Task: estimate the r²SCAN result for the GaCaGeH (0001) surface (space group No. 156).
Answer: surface energy 0.66 J/m2